formula	space group	system	method	remark	formation enthalpy [eV atom⁻¹]
TiSe2	No. 136	-	RPA@r²SCAN	-	-1.05
InGaF6	R-3	-	DFT-PBEsol	-	-2.57
NTe	No. 63	started as P21/c	r²SCAN+rVV10	doubtful: two programs disagree under rev-vdW-DF2	0.81
Sc2CS	No. 166	-	DFT-r2SCAN	-	-1.59
BaAu	No. 221	-	DFT-r2SCAN	-	-0.78
C10H4Cl2N4Se4	No. 14	-	rVV10	-	0.10
Ru2As3Bi	No. 6	-	DFT-HSE06	doubtful: it includes the strain energy of another functional's geometry	-0.39
Cs2SCl4Br2	I4/mmm	-	DFT (LDA)	-	-1.30
ZrNb3FeN5	No. 44	-	PET-OMat-S (machine-learned potential)	-	-0.92
YScSn6	No. 123	-	DFT (LDA)	doubtful: it includes the strain energy of another functional's geometry	-0.42
HfRh2Cu	No. 123	-	DFT-HSE06	doubtful: it includes the strain energy of another functional's geometry	-0.83
Al6AsSb5	No. 25	-	DFT (LDA)	-	-0.21
Ti3Ir2Cu	No. 164	-	BLYP	doubtful: it includes the strain energy of another functional's geometry	-0.69
FeCo2Ni	P2/m	-	SevenNet-l3i5 (machine-learned potential)	-	-0.02
PbSrCrSnO6	F-43m	-	GAM	-	-1.55
BaNiPb3	No. 107	-	DFT (LDA)	-	-0.37